Crystal; System; Theory; Remark; Result
W/o-Hf0.5Zr0.5O2/W stack in short circuit ((001)-oriented Pca2_1 film, (110)-oriented metal); 8 cation planes thick, ordered alloy, bcc W strained to fit the film, abrupt single-domain model, polarization counted from cubic fluorite, with Y in place of all the outermost cations and 1/2 O removed for each outermost cation at its top interface, polarized toward the top interface, at the interface that the polarization points away from; r2SCAN+rVV10; not checked against measurements; "distance between the film's outermost cation plane and the first electrode plane 2.77 Å; buckling of the interfacial electrode plane 0.23 Å; Bader charge per unit area of the electrode half nearer the interface 3.13 e/nm²; average Bader charge of the film's outermost O atoms -1.26 e; greatest out-of-plane protrusion of the film's O atoms past its interfacial cation layer 1.46 Å"
CHCCHCO on the (0001) surface of cobalt; -; optB88-vdW//rev-vdW-DF2; the same calculation in rev-vdW-DF2 missed its lab check; "adsorption energy ΔE_ads (exothermic negative) -3.68 eV; formation energy referenced to gas-phase CH4, H2O and H2 4.75 eV"